Simulation summary

| Formula | Case | Method | Wiberg bond order between P and the oxo ligand | WBO(P–OH) |
|---|---|---|---|---|
| [PO(OH)3](aq) | tetrahedral, singlet | ωB97M-V/SMD//B3LYP-D4 with no outer waters | 1.22 | 0.78 |